formula; symmetry; system; experiment; method; result
Cs2NbI6; Fm-3m; -2.4% biaxial strain in the (110) plane; -; PBEsol; "total energy per atom referenced to zero strain 3.871 meV/atom; average in-plane stress (tensile positive) -0.656 GPa"
BiCaBaBr; R-3m, rhombohedral; [1-100] axis strained by -4.5%, remaining dimensions unchanged; -; r2SCAN; theoretical energy gap 2.07 eV
HgAgAu₅Pd₂; P-1, triclinic; P-1 ordered phase, 0% dissimilar pairs; -; PBEsol; E_f -0.07 eV/atom
CoZr₄; Ibam, orthorhombic; -; -; MACE-MPA-0 (machine-learned potential); mean atomic volume 20.5 A^3/atom
W₃TaS₇Se; P3m1, trigonal; -; -; r²SCAN+D3(BJ); E_f -0.99 eV/atom
AlBN₂; Pmma, orthorhombic; -; -; LDA; effective mass of electrons 0.58 mₑ
Al₂CuNi; P4/mmm, tetragonal; +1% isotropic strain within the (001) plane; -; HSE06; theoretical energy gap 0.00 eV
PtNi₃Rh₄Ge₄; P-43m, cubic; under 12 GPa; -; HSE06; average DOS within approximately ±0.4 eV of the Fermi level 0.326 states/eV per atom
MnRh₃As₄; Pm, monoclinic; -; -; MS-PBEl; "average DOS within approximately ±0.2 eV of the Fermi level 0.451 states/eV per atom; spin polarization near the Fermi level -10.03 %; highest spin magnetic moment among all atomic sites 2.453 Bohr magnetons"
87R-carborundum; R3m, rhombohedral; +2.4% isotropic strain within the (0001) plane; unstrained SiC (6H, P63mc): band gap 3.02 eV; GFN1-xTB (tight binding); theoretical energy gap 2.19 eV
KO₃I; P2₁/m, monoclinic; -; KO3I (monoclinic): refractive index 1.832 (single crystal, at 589 nm, greatest principal value); PBEsol; "softest optical mode frequency at q = 0 (negative if unstable) 38.21 cm^-1; average ε∞ 3.277; n∞ (orientational average) 1.810"
ScY₃O₆; R-3, rhombohedral; +0.75% isotropic strain within the (10-10) plane; -; PET-OMAD-S (machine-learned potential); "total energy per atom referenced to zero strain 1.234 meV/atom; average in-plane stress (tensile positive) 1.908 GPa"